Simulation summary

Formula & Symmetry & Case & Functional & Remark & Result \\
\hline
adsorbate-free β-phase Mo2N(001) & - & ordered monolayer of the carboxylic acid C13H26O2 (R-COOH → RCOO* + ½ H2, R = dodecyl) & r2SCAN+rVV10 on rev-vdW-DF2 geometries & this kind of calculation missed its lab check; r2SCAN+rVV10's magnetism here may be an artefact & grafting density that minimizes the energy per molecule (candidates 3.69 and 5.54) 5.54 molecules/nm² \\
a-InZnO (In:Zn = 2:1) & - & In atom (bonded to 5 O at 2.05 to 2.18 Å), defect-free, quenched sample 4 & r²SCAN & such values missed their lab check, which had only other elements; a learned potential made the glass & quadrupole coupling constant C_Q of ¹¹⁵In -138 MHz; η (EFG) 0.56 \\
WCl5(g) + 5/2 SiH4(g) → W(s) + 5/2 SiCl2(g) + 5 H2(g) & - & - & ωB97M-V with measured sublimation enthalpies & this method missed its lab check & enthalpy of reaction at 298 K -0.64 eV \\
the third transition state in the aqueous cleavage of the Si-Ge bond of Si(GeH3)(SiH3)(OH)-GeH3 (a cluster model of SiGe) by HF2⁻ & - & 3 further explicit waters, etchant at 1 mol/L, associative path; at this point: H transfer & B3LYP-D4/C-PCM & - & Si–Ge(leaving group) distance 4.212 angstrom; magnitude of the imaginary frequency ν‡ 781 cm^-1 \\
hydroxylated rutile SnO2(110) (4.7 terminal OH nm⁻², 4.7 bridging OH nm⁻²) & - & reaction O-GaCl2* + H2O → O-GaCl(OH)* + HCl (co-reactant's ligand exchange; following O-H* + GaCl3 → O-GaCl2* + HCl; the grafted Ga is bonded to one O and one OH of the surface), 1.29 nm² cell & RPBE//r2SCAN+rVV10 & r2SCAN+rVV10 missed its lab check on barriers; sensitive to the slab's thickness & activation energy with respect to the adsorbed reactant 0.96 eV; ETS − E(separated reactants) 0.64 eV; reverse activation barrier measured from the adsorbed final state 0.14 eV; overall energy barrier including desorption (largest rise from any state to a later one) 0.96 eV \\
formation of Hf(CH3O)3(HCHO) and OH from Hf(CH3O)4 and a free O atom via gas-phase abstraction & - & - & transition-state theory with Eckart tunneling on PBE0-D3(BJ)//ωB97X-D3(BJ) & not checked against measurements; overstated, as the saddle lies below the reactants & log10 of the high-pressure-limit rate constant (cm³ molecule⁻¹ s⁻¹) at 100 °C -9.3; log10 of the high-pressure-limit rate constant (cm³ molecule⁻¹ s⁻¹) at 200 °C -9.3; log10 of the high-pressure-limit rate constant (cm³ molecule⁻¹ s⁻¹) at 300 °C -9.4; log10 of the high-pressure-limit rate constant (cm³ molecule⁻¹ s⁻¹) at 400 °C -9.5 \\
thermal ALD, Ni(EtCp)2/O2, Ni on Ni(111) & - & doses: 10 Pa for 2 s then 100 Pa for 10 s, with 5 s purges & a mean-field microkinetic model on optB88-vdW//rev-vdW-DF2 (worse than guessing on published processes) & this model missed its lab check; the growth of metal is probably false, as such processes give oxides; the model has no sink for the precursor's carbon, so any that stays limits growth; no sign that the precursor is stable; saturation is unsure, as dense layers rebuild the surface & maximum ALD window temperature in a 50–400 °C scan 400 °C \\
F-decorated V_N near the interface between Al2O3 and Al0.25Ga0.75N(0001) & - & 1.5 Å into the Al0.25Ga0.75N from interface 1, the Ga face, (0001), of Al0.25Ga0.75N against Al2O3 & r²SCAN & one site in one model; the defect moves or rebonds away from this site; a lower state of another sort isn't counted; not checked against measurements & binding energy of F relative to an interstitial F 5.1 Å into the Al0.25Ga0.75N, EF at the VBM of Al0.25Ga0.75N (positive = bound) 4.10 eV \\
Mo3Si & Pm-3n & Cu diffusing by the vacancy mechanism, on Mo's site, paired with a vacancy of Mo & optB86b-vdW on r2SCAN geometries & not checked against measurements; an upper bound; activation energies built on it missed their lab check & 3D migration barrier 2.18 eV; highest transition-state energy among the impurity hops, referenced to the ground-state impurity–vacancy complex 0.91 eV \\
pristine fcc Ir & - & pulled normal to (331) at 0 K with the lateral lattice held and no shear, in its smallest cell, which allows no slip, tension positive & r²SCAN & - & normal stress at 18% strain 47.3 GPa; normal stress at 18.75% strain 47.2 GPa; normal stress at 19.5% strain 47.0 GPa; normal stress at 21% strain 46.5 GPa; normal stress at 24% strain 45.4 GPa; normal stress at 27% strain 44.3 GPa \\
m-HfO2 & - & W-vacancy pair (W_Hf–Va_O), charge 0, spin 1, on the O site with 4 Hf at a mean 2.20 Å, about C1 symmetry, nucleus: Hf with 7 O at 2.04 to 2.25 Å, 3.4 Å from the atom with the most spin & HSE06 & hardly checked against measurements for such a metal; the isotropic part lacks core polarization & ¹⁷⁷Hf principal hyperfine coupling constant (smallest in magnitude) 10.9 MHz; principal component of A(¹⁷⁷Hf) with the second-largest magnitude 11.4 MHz; largest-magnitude principal value of the ¹⁷⁷Hf hyperfine tensor 12.1 MHz \\
AlN(11-20) (clean surface) & - & reaction Si2H6(g) → SiH3* + SiH3* (dissociative adsorption; SiH3 goes to the N atom and SiH3 to the Al atom) at two bonded surface atoms (bare Al and bare N), 1.07 nm² cell & r2SCAN+rVV10 & - & ZPE contribution to Ea (from the adsorbed state) -0.05 eV; ZPE correction to the TS energy (relative to separated reactants) 0.00 eV; ZPE correction to E_ads (before reaction) 0.05 eV; ZPVE correction to the reaction energy from separated reactants to the product 0.07 eV \\